First-principles data

Calculations on silver bismuth sulfide [R3m] with RPA@r2SCAN (remark: doubtful: it includes the strain energy of another functional's geometry) yield a formation energy per atom of -0.22 eV/atom. When AgBiS2 (phase not stated) is measured, the formation enthalpy is -118.6 kJ/mol (298 K, EMF).